Q: What does r²SCAN give for GaCu₂PrSr₂O₇ (space group Ima2) (remark: 4f levels left out)?
A: The spontaneous polarisation is 23.3 μC/cm2, the upper-bound estimate of the polarization reversal barrier Eb is 45.3 meV/atom, the upper bound to the double-well depth of the polar distortion is 45.3 meV/atom, the intrinsic coercive field Ec (upper bound) is 36.2 MV/cm and the energy difference ΔE (non-polar reference minus polar structure) is 45.3 meV/atom.

Task: estimate the r2SCAN+U and HSE06 result for Ni₂Li₃SbO₆ (space group C2/m).
Answer: static dielectric constant ε0 14.6

Task: estimate the r²SCAN result for Ru₂TbSi₂ (space group I4/mmm).
Answer: ωp (E ∥ a) 4.2 eV and ωp (E ∥ c) 5.7 eV

Q: What does HSE06 + spin-orbit coupling give for electrons in K2ZrGe2O7 (space group C2/c)?
A: The maximum S²σ/τ at 300 K for abs(S) ≥ 100 μV/K is 2.9 ×10¹⁰ W/(m K² s), the maximum S²σ/τ at 600 K for abs(S) ≥ 100 μV/K is 7.8 ×10¹⁰ W/(m K² s) and the maximum S²σ/τ at 900 K for abs(S) ≥ 100 μV/K is 15 ×10¹⁰ W/(m K² s).

Q: What does r2SCAN+rVV10 give for In₂BaSe₄ (space group I422) (at 300 K)?
A: The median heat-carrier MFP is 23 nm, the median group speed of heat-conducting phonon modes is 1.7 km s⁻¹ and the median lifetime of the phonons responsible for heat conduction is 14 ps.

Q: What does r²SCAN give for Sr₂CuP₂O₈ (space group C2/m)?
A: The √⟨u_a²⟩ of P at 298 K is 0.075 Å, the √⟨u_b²⟩ of P at 298 K is 0.079 Å, the rms vibrational amplitude of phosphorus in the c direction at 298 K is 0.083 Å, the √⟨u_a²⟩ of O at 298 K is 0.093 Å, the √⟨u_b²⟩ of O at 298 K is 0.109 Å and the rms vibrational amplitude of oxygen in the c direction at 298 K is 0.109 Å.

Q: What does r2SCAN+U give for orthorhombic VYO₃?
A: The upper limit of the phonon spectrum is 677 1/cm, the highest Γ-point LO phonon wavenumber is 665 1/cm, the average phonon frequency is 359 1/cm, the Debye temperature θD from the average phonon frequency is 688 K, the largest gap in the vibrational density of states (VDOS) is 56 1/cm and the ZPE is 66.7 meV/atom.

Task: estimate the r²SCAN result for GaZnON (space group Pmc2₁).
Answer: electron Fröhlich parameter αe 0.591, binding energy of the electron polaron 43 meV, effective mass of the electron polaron 0.19 mₑ, Frohlich coupling strength for holes 1.74, stabilisation energy of the hole polaron 128 meV and polaronic hole mass 1.6 mₑ

Task: estimate the r2SCAN+rVV10 result for Ge₂TeS₂ (space group Cc) (at 600 K).
Answer: phonon frequency below which 50% of the heat is carried 21 1/cm and phonon frequency below which 90% of the heat is carried 103 1/cm

Task: estimate the r²SCAN result for Al₅Bi₃S₁₂ (space group Ia3̄d).
Answer: V/N 21.3 A^3/atom

Task: estimate the r2SCAN+U and HSE06 result for LaCrO3 (space group R-3c).
Answer: high-frequency relative permittivity 4.95, ε0 − ε∞ 19.6, optical refractive index 2.23, optical birefringence 0.043, sub-gap reflectivity R 0.144 and high-frequency polarizability α∞ 7.98 Å³ per formula unit

Task: estimate the r²SCAN result for HgMg₃S₄ (space group P4̄3m) (remark: signs depend on the cell's orientation).
Answer: r41^ion -1.72 pm/V

Task: estimate the r2SCAN + spin-orbit coupling result for electrons in Sn2P2S6 (space group P21/c).
Answer: Seebeck coefficient S at T = 300 K and doping concentration 1e+18 cm⁻³ -511 μV/K, Seebeck coefficient S at T = 300 K and doping concentration 1e+19 cm⁻³ -313 μV/K, Seebeck coefficient S at T = 300 K and doping concentration 1e+20 cm⁻³ -126 μV/K and Seebeck coefficient S at T = 300 K and doping concentration 1e+21 cm⁻³ -32 μV/K

Task: estimate the r2SCAN+U+rVV10 result for 1T-vanadous chloride (at 600 K).
Answer: median heat-carrier speed in the most thermally conductive direction 2.3 km s⁻¹ and median lifetime of heat-carrying phonons along the direction of highest thermal conductivity 4.4 ps

Q: What does HSE06 + spin-orbit coupling give for electron transport in SnTl₂O₃ (space group Pnma)?
A: The Seebeck coefficient S at T = 900 K and doping concentration 1e+18 cm⁻³ is -660 μV/K, the Seebeck coefficient S at T = 900 K and doping concentration 1e+19 cm⁻³ is -463 μV/K, the Seebeck coefficient S at T = 900 K and doping concentration 1e+20 cm⁻³ is -276 μV/K and the Seebeck coefficient S at T = 900 K and doping concentration 1e+21 cm⁻³ is -106 μV/K.

Task: estimate the HSE06 + spin-orbit coupling result for mobile holes (h⁺) in AlLiK₂P₂ (space group Ibam).
Answer: Seebeck coefficient S at T = 900 K and doping concentration 1e+18 cm⁻³ 730 μV/K, Seebeck coefficient S at T = 900 K and doping concentration 1e+19 cm⁻³ 532 μV/K, Seebeck coefficient S at T = 900 K and doping concentration 1e+20 cm⁻³ 334 μV/K and Seebeck coefficient S at T = 900 K and doping concentration 1e+21 cm⁻³ 151 μV/K